Crystal & Symmetry & Case & Functional & Remark & Result \\
\hline
orthorhombic BeZnO$_{2}$ & Pca2$_{1}$, #29 & - & r2SCAN meta-GGA & - & magnetic moment per atom 0.00 Bohr magnetons per atom \\
TiWFe2Os2Al2 & I-42d & (112) surface, no spin & r2SCAN meta-GGA & - & E$_{surf}$ 3.48 J/m2 \\
Ni3Ru2Al6 & P-3m1 & - & r2SCAN meta-GGA & - & magnetic moment per atom 0.00 Bohr magnetons per atom \\
Na3ScF6 & Ia-3 & - & HSE06 hybrid DFT & - & calculated bandgap energy 8.99 eV \\
orthorhombic AgCa$_{4}$LiAs$_{2}$Se$_{2}$ & Pmmn, #59 & - & HSE06 hybrid DFT & - & calculated E$_{g}$ (direct) 1.47 eV; calculated fundamental gap including spin–orbit effects 1.34 eV; mass density 4.09 g/cm^3; energy relative to competing phases 40 meV atom⁻¹ \\
cubic Zn$_{3}$Ni$_{20}$B$_{6}$ & Fm-3m, #225 & - & r2SCAN meta-GGA & - & shear modulus G 91 GPa; elastic modulus 241 GPa \\
monoclinic TaDyCa$_{2}$O$_{6}$ & P2$_{1}$/c, #14 & - & r2SCAN meta-GGA & 4f moments left out & magnetic moment per atom 0.00 Bohr magnetons per atom \\
orthorhombic CuNiCe & Pnma, #62 & - & r2SCAN meta-GGA & - & ΔE$_{f}$ -0.22 eV atom⁻¹ \\
tetragonal TiScSi & P4/nmm, #129 & - & r2SCAN meta-GGA & the magnetic order is undecided & largest local moment 0.60 μB; energy change from FM to the most stable non-FM ordering 1 meV per magnetic atom \\
tetragonal Al$_{2}$CaS$_{4}$ & I422, #97 & (100) face & r2SCAN meta-GGA & - & E$_{surf}$ 0.22 J/m2 \\
tetragonal Re$_{2}$W$_{3}$Ta$_{2}$Lu$_{2}$ & I4/mmm, #139 & - & r2SCAN+rVV10 & - & mass density 16.62 g/cm^3; energy relative to competing phases 95 meV atom⁻¹; cohesive energy of the solid 7.58 eV atom⁻¹; DOS at the Fermi level 0.32 per eV per atom \\
Li2Hf3Te7 & R3 & (0001) surface & r2SCAN+rVV10 & may be polar & E$_{surf}$ 0.35 J/m2 \\
trigonal V$_{4}$Sc$_{2}$O$_{9}$ & P-3c1, #165 & (01-12) face & r2SCAN meta-GGA & - & molecular H$_{2}$ adsorption energy (DFT, r2SCAN) -0.26 eV \\
rhombohedral SnCaS$_{2}$ & R-3m, #166 & (10-17) face & r2SCAN+rVV10 & - & E$_{surf}$ 0.37 J/m2 \\
KNaBa7Al12O24Te & Pm & - & r2SCAN meta-GGA & - & shear modulus G 42 GPa; elastic modulus 108 GPa \\
rhombohedral Sc$_{4}$Eu$_{3}$O$_{9}$ & R3, #146 & - & r2SCAN meta-GGA & - & magnetic moment per atom 1.31 Bohr magnetons per atom \\